First-principles data

compound	system	theory	lattice constant a [Å]	unit-cell parameter b [Å]	c lattice constant [Å]	average of the 8 shortest interatomic distances from the doping site [Å]	change in cell volume per atom [%]
MnP-type nickel monosilicide	Al incorporated on the Si sublattice, 1 in 16	PBE	5.213	3.335	5.653	2.495	0.563